Q: What does SevenNet-0 (machine-learned potential) give for tetragonal Li₃AgO₃ [P4₂/mnm, No. 136]?
A: The lowest zone-center optical phonon frequency (negative if imaginary) is 71.77 cm⁻¹.

Task: estimate the DFT (PBEsol) result for tetragonal SmMn₂Si₂ [I4/mmm, No. 139] ((001) plane strained biaxially by -1%).
Answer: lowest zone-center optical phonon frequency (negative if imaginary) 155.9 cm⁻¹